Computed values

crystal  symmetry  system  experimental value  method  remark  result
substitutional Sn on the Se site in freestanding 1T-SnSe₂ monolayer  -  -  -  rev-vdW-DF2  a carrier spreads over the cell; the same atoms are lower as another defect; such values missed their lab check  ε(+1/+2) − E_v -0.39 eV; E_c − ε(+1/+2) 1.10 eV; (+2/+1) charge transition level relative to the vacuum level -6.56 eV
wurtzite ZnO  -  silver substitutional on zinc, total spin moment of 1 μB in the 0 charge state and 0 μB in the -1 charge state  ZnO (P63mc): defect level above the valence band 200 meV (for Ag, acceptor, approximate), defect level below the conduction band 0.23 eV (for Ag, acceptor)  DD-r2SCAN  -  ε(-1/0) − E_v 1.50 eV; E_c − ε(-1/0) 1.84 eV
additional ruthenium atom in the amorphous TiO₂ matrix  -  energetically preferred site of each cell, arithmetic mean over cells  -  r2SCAN+rVV10 on r2SCAN geometries  not checked against measurements; a learned potential made the glass; a charge between them is left out, as it didn't stay on the guest  ε(0/+2) − E_v 2.62 eV
4H-SiC  P6₃mc, no. 186  gold substitutional on silicon, ground-state configuration in each charge state  -  HSE  not checked against measurements  ε(-1/0) − E_v 1.54 eV; pressure coefficient of ε(0/-1) − E_V 3 meV/GPa; pressure coefficient of the (0/-1) transition level relative to the conduction band, as depth below the CBM -1 meV/GPa